CaCuV₄O₁₂ in P1̄, (001) in-plane biaxial strain of -0.75% | DFT (PBE) | net moment: 0.06 μB/atom
V₂MnFe in P4/mmm | DFT (PBEsol) | net moment: 0.13 μB/atom
SrZrCo₄As₄ in C2/m, collinear AFM, moments changing sign from one (110) plane to the next | DFT (PBEsol) | net moment: 0.00 μB/atom
MoSe2 in Pa-3, on the lattice of RuSe2 | SCAN | net moment: 0.67 μB/atom
B1 thulium monoantimonide | DFT (PBEsol) | net moment: 0.76 μB/atom
RhCoPt₂ in C2/m | DFT (PBE) | net moment: 0.77 μB/atom
L11 CuNi in R3̄m | PW91 | net moment: 0.00 μB/atom
MnBi₂Se₂Te₂ in R3m | DFT (PBE) | net moment: 0.71 μB/atom
Co2PdNi3 in P3m1, -4.5% biaxial strain in the (0001) plane | revTPSS | net moment: 0.93 μB/atom
HfTiTa₂O₈ in C222 | HSE06 hybrid DFT | net moment: 0.07 μB/atom
NaCo₂F₇ in C2/c | PBE+U | net moment: 0.00 μB/atom
YMnCo in Imma, (001) in-plane biaxial strain of +2% | vdW-DF-C09 | net moment: 0.84 μB/atom
Mn₂AgAl in P4/mmm, moments aligned ferromagnetically | DFT-LDA | net moment: 1.33 μB/atom
Cr₃Te₂Se in P6̄m2, lattice fixed to that of V₃Te₂Se | DFT (PBE) | net moment: 1.81 μB/atom
Cs₂KCr₂F₉ in P6₃/mmc | r2SCAN meta-GGA | net moment: 0.00 μB/atom
PdCo₃ in P4/mmm | PW91 | net moment: 1.34 μB/atom
LiBaPrTeO6 in F-43m | HSE03 (remark: doubtful) | net moment: 0.20 μB/atom
MnNiF₄ in Cmmm, (001) in-plane biaxial strain of +2% | revPBE | net moment: 0.50 μB/atom
MoCo₉ in P6̄m2, (0001) in-plane biaxial strain of +1.6% | r2SCAN meta-GGA | net moment: 1.55 μB/atom
Fe₂PtPd in P4/mmm, collinear AFM, moments changing sign from one (100) plane to the next | DFT (PBE) | net moment: 0.00 μB/atom
SiNi3 in Pm-3m, on the lattice of PtNi3 | r2SCAN meta-GGA | net moment: 0.04 μB/atom
Fe₂Pt₂PdNi₃ in Pmm2, -4.5% uniaxial strain parallel to [001] | vdW-DF-cx | net moment: 1.14 μB/atom
HfVS₄, free-standing 2D crystal, uniaxial ΔL/L_0 = -0.8% along the in-plane direction orthogonal to a shortest lattice vector | DFT (PBE) | net moment: 0.17 μB/atom
LaYFe₂O₆ in P4/mmm | DFT (PBE) | net moment: 0.57 μB/atom
VSnSe₄ in P2/m, -1.5% uniaxial strain parallel to [010] | rVV10 | net moment: 0.00 μB/atom
cubic monostrontium ruthenate in Pm3̄m | HSE06 hybrid DFT (remark: not the ground state) | net moment: 0.40 μB/atom; vs measured: SrRuO3 (GdFeO3-type orthorhombic perovskite, Pnma): saturation moment per atom 0.32 μB (approximate)
Fe2Co3Ag3 in P4mm, +0.75% uniaxial strain along [001] | r2SCAN+rVV10 | net moment: 1.42 μB/atom
CoPd in P3m1, +1.5% uniaxial strain parallel to [11̄00] | AM05 | net moment: 1.07 μB/atom; vs measured: unstrained CoPd (Fm-3m): saturation moment per atom 1.16 μB (extrapolated to 0 K and infinite field, magnetic induction)
Ba₃VP₃ in P2₁/c | DFT (PBE) | net moment: 0.00 μB/atom
Co₂FeCd in Fm3̄m, lattice fixed to that of Co₂FeAl | revPBE | net moment: 1.27 μB/atom
ilmenite TiFeO3 in R-3, +2.4% biaxial strain in the (0001) plane | r2SCAN meta-GGA | net moment: 0.80 μB/atom
L12 CuNi₃, pressurized to 8 GPa | DFT-LDA (remark: doubtful) | net moment: 0.32 μB/atom